First-principles data

Compound, Space group, System, Theory, Mean atomic volume [Å^3/atom]
MnFePtNi, "Cmmm, orthorhombic", 1.5 GPa, LDA, 11.5
ordered Ta0.75Nb0.25Al, "I4/mmm, tetragonal", -, PBEsol, 16.5
CSi3O8, Fmm2, -, r2SCAN, 15.4
SmNi3Ga2, "P-62m, hexagonal", -, PBE, 15.4